## methylated amorphous SiO2 with 2.8 × 10¹⁴ Si-CH3/cm² and 1.4 × 10¹⁴ OH/cm² (SiOCH model), reaction O-H* + Si2Cl6 → O-Si(SiCl3)Cl2* + HCl at a full inhibitor layer of (dimethylamino)trimethylsilane (bound by SiMe3(NMe2) + H* → SiC3H9* + C2H7N; 0.7 per nm²), 1.45 nm² supercell
r2SCAN+rVV10 results
remark: one patch of a glass that a learned potential made; the slab may have a lower form
Bader charge of the reacting O atom at the transition state: -1.57 e
Bader charge of the reacting H atom at the transition state: 0.63 e
Bader charge of the reacting Si atom at the transition state: 2.21 e
Bader charge of the reacting Cl atom at the transition state: -0.67 e

## amorphous HfO2 with 6.7×10¹⁴ OH/cm², reaction C3H7Cl2Si* + H* → C3H8 + Cl2Si* at a full inhibitor layer of trichloro(propyl)silane (bound by Si(nPr)Cl3 + H* → SiC3H7Cl2* + HCl; 2.5 per nm²), 1.19 nm² supercell
r2SCAN+rVV10 results
remark: one patch of a glass that a learned potential made
Bader charge of the reacting O atom at the transition state: -1.30 e
Bader charge of the reacting H atom at the transition state: 0.06 e
Bader charge of the reacting Si atom at the transition state: 3.03 e
Bader charge of the reacting C atom at the transition state: -0.16 e